Simulation summary

Formula, System, Method, Remark, E_TS relative to neutral site + H2O(g) [eV]
regular Hf-O bond in the interfacial region of orthorhombic Hf0.5Zr0.5O2(100) on amorphous Al2O3, "0.0 Å into the amorphous Al2O3 from interface 1, total charge 0, reaction: among the atoms of Hf-O + H2O, a step that breaks Al-O, Al-O, Al-O and O-H and forms Zr-O, Hf-O, Al-O, Al-O, Al-O and O-H", r2SCAN, one path at one site in one model; a more direct path may be much lower; not checked against measurements, 0.89
a regular Si-O bond near the interface of HfO2/SiO2 on Si0.75Ge0.25(001) strained to Si, "1.7 Å into the amorphous SiO2 from interface 1, the upper (001) face of Si0.75Ge0.25 against SiO2, total charge 0, reaction: among the atoms of Si-O + H2O, a step that breaks Hf-O and O-H and forms O-H and Si-O", r2SCAN, one path at one site in one model; a more direct path may be much lower; an end point may not be fully relaxed; not checked against measurements, 1.36
regular Zr-O bond in the interfacial region of orthorhombic Hf0.5Zr0.5O2(100) on amorphous SiO2, "0.6 Å into the orthorhombic Hf0.5Zr0.5O2 from interface 1, total charge 0, reaction: Zr-O + H2O → Zr-OH + H-O", RPBE, one path at one site in one model; a route with other bond changes is lower; not checked against measurements, 1.31